Calculated properties

Rb₂TlInO₄ in P2/m by MACE-MPA-0 (machine-learned potential) -> incompressibility 72 GPa
In₄NP₂As in P4̄m2 by GGA-PBEsol -> incompressibility 74 GPa
Y4C3 in I-43d by SevenNet-l3i5 (machine-learned potential) -> incompressibility 100 GPa
TaNb₃C₂As₂ in P3m1 by PET-OMat-S (machine-learned potential) -> incompressibility 202 GPa
At₂Cl in C2 by rVV10 -> incompressibility 15 GPa
ScLaNi₄ in F4̄3m by GGA-PBEsol -> incompressibility 132 GPa
CoZn in Pm3̄m by GGA-PBEsol -> incompressibility 187 GPa
Al4N3P in P3m1 by PET-OMat-S (machine-learned potential) -> incompressibility 142 GPa
SrAg₂GaAl in Imm2 by GGA-PBEsol -> incompressibility 64 GPa
La₄P₃Sb in Cmmm by PET-OMat-S (machine-learned potential) -> incompressibility 64 GPa
HgGa₂Se₂ in R3̄m by r²SCAN -> incompressibility 20 GPa
TaNbC₂ in Pmmn by MACE-MPA-0 (machine-learned potential) -> incompressibility 355 GPa
La₄Pd₃PtBi₄ in P4̄3m by HSE -> incompressibility 78 GPa
Ir₂Ga₃ in P3̄m1 by GGA-PBEsol -> incompressibility 185 GPa
Nb₂CoNi₅ in C222 by GGA-PBEsol -> incompressibility 238 GPa
Al₃NPSb in P3m1 by PET-MAD-S 1.6 (machine-learned potential) -> incompressibility 78 GPa
WNbZrSnS8 in P-1 by GFN1-xTB (tight binding) -> incompressibility 31 GPa
Hf₆ZrTiRh₄ in I4mm by PET-MAD-S 1.6 (machine-learned potential) -> incompressibility 128 GPa
GaInAl₂O₆ in P3̄m1 by SevenNet-l3i5 (machine-learned potential) -> incompressibility 191 GPa
Zr₄NiCu₃ in P4/mmm by GGA-PBEsol -> incompressibility 136 GPa
InAl₂NAs₂ in Imm2 by PET-MAD-S 1.6 (machine-learned potential) -> incompressibility 85 GPa
HfZrSnSe₅Te in Cm by rVV10 -> incompressibility 30 GPa
La2Au3Ag in Pmm2 by MACE-MPA-0 (machine-learned potential) -> incompressibility 65 GPa
MgTiRhAl in F4̄3m by PET-OMAD-S+D3(BJ) (machine-learned potential) -> incompressibility 142 GPa
SrVF6 in R-3m by GGA-PBEsol -> incompressibility 64 GPa
Cd₃HgS₂Se₂ in Pmm2 by GGA-PBEsol -> incompressibility 56 GPa
ZrIr₂Ga in I4/mmm by PET-OMat-S (machine-learned potential) -> incompressibility 205 GPa
NaMgAsO4 in I-4 by GGA-PBEsol -> incompressibility 45 GPa
Sc2PBi in P63/mmc by HSE -> incompressibility 82 GPa
BaCd₂PtSi in I4mm by GGA-PBEsol -> incompressibility 70 GPa
ZnAlPS in R3m by PET-OMat-S (machine-learned potential) -> incompressibility 74 GPa
CsKNaSb in P3̄m1 by MACE-MPA-0 (machine-learned potential) -> incompressibility 12 GPa